1. gaseous SiCl3I⁺, doublet, cation of: trichloroiodosilane: ωB97X-D3(BJ) maximum bond angle θ(Cl-Si-I) 107 °